Simulation summary

According to r2SCAN and r2SCAN+rVV10, orthorhombic C12H6N2O4Pb (Pmn21) has a max. polar LO freq. of 3231 cm^-1. According to r2SCAN+U and HSE06, MgMn2Ge4O12 (C2) has a max. polar LO freq. of 963 cm^-1.